- BaCuSn [P4/nmm]: LDA theoretical bandgap energy 0.00 eV
- Nb4Mo2SiGe3 [Amm2]: HSE06 theoretical bandgap energy 0.00 eV
- CaLaZn [I4mm], (110) slab, 12.7 Å thick layer: HSE06 theoretical bandgap energy 0.00 eV
- TaWN [P4/nmm], (100) slab, 4.6 Å thick layer: HSE12s theoretical bandgap energy 0.00 eV
- Cd2SeTe [P4/nmm], (100) surface, 4.2 Å film: SCAN+rVV10 theoretical bandgap energy 0.87 eV
- Au8Ag [I4/mmm], (110) slab, 18.3 Å thick layer: HSE06 theoretical bandgap energy 0.00 eV
- dibarium germanate (Ba2GeO4) [I4/mmm], (001) slab, 6.5 Å thick layer: HSE06 theoretical bandgap energy 3.06 eV
- Ni3GaC [R-3m]: LDA theoretical bandgap energy 0.00 eV
- dinickel boride (Ni2B) [I4/mcm]: r2SCAN theoretical bandgap energy 0.00 eV [experiment: band gap = 0 eV (metallic, no gap)]
- NiCuAl2 [Fm-3m], (110) slab, 4.1 Å thick layer: r²SCAN+rVV10 theoretical bandgap energy 0.00 eV
- Pt4NiAg [P4/mmm], (110) slab, 5.8 Å thick layer: HSE03 theoretical bandgap energy 0.00 eV
- Zr3Ta2C5, (100)-oriented slab, approximately 14 Å thick, {211} in cubic notation, with molybdenum replacing the outermost tantalum: HSE06 theoretical bandgap energy 0.00 eV